Calculated properties

BaSrCd2Bi2H2 (P21/m, #11), 2 + 2 superlattice | DFT-PBEsol (remark: doubtful) | extinction coefficient at 589 nm: 1.829
Cr-In compound Cr4In (I4/m, #87) | DFT-r2SCAN (remark: not the ground state; doubtful: two programs disagree under PBEsol) | extinction coefficient at 589 nm: 4.237
Cu-Ni-Sn compound Cu3Ni3Sn2 (P-6m2, #187), 1 + 1 superlattice | DFT-r2SCAN (remark: doubtful: two programs disagree under PBEsol) | extinction coefficient at 589 nm: 3.008
Hf2TaWSi2 (Pmn21), 2 + 2 superlattice | DFT-r2SCAN (remark: doubtful: two programs disagree under PBEsol) | extinction coefficient at 589 nm: 3.076